{"formula": "LiBiCl6", "sg": "R-3", "case": "+1% uniaxial strain along [0001]", "xc": "PBE", "energy relative to the unstrained cell [meV/atom]": 0.146, "uniaxial stress, positive in tension [GPa]": 0.189}
{"formula": "monoclinic GaAlIn2As4", "sg": "Pm, #6", "case": "biaxial ε_∥ = +2.25%, (010) plane", "xc": "PET-OMat-S (machine-learned potential)", "energy relative to the unstrained cell [meV/atom]": 9.144, "mean in-plane stress, positive in tension [GPa]": 2.400}